According to PET-OMat-S+D3(BJ) (machine-learned potential), HgRb₂Te (space group Fm3̄m) (remark: without LO-TO splitting) has a top zone-centre optical mode of 83 cm^-1. According to HSE06, In3AlPAs3 (space group R3m) (+3% uniaxial strain along [1-100], other dimensions held) (remark: without LO-TO splitting) has a top zone-centre optical mode of 359 cm^-1. At the optB88-vdW level, ordered Cd₀.₅Hg₀.₅S (space group I4̄2d) (+1.5% biaxial strain parallel to (100)) (remark: without LO-TO splitting) shows a top zone-centre optical mode of 284 cm^-1. At the HSE06 level, L12 FePt3 (space group Pm-3m) (-0.8% biaxial strain in the (001) plane) (remark: not the ground state; without LO-TO splitting) shows a top zone-centre optical mode of 195 cm^-1.